Task: estimate the Hartree-Fock result for SrZrN2 in R-3m.
Answer: calculated E_gap 7.80 eV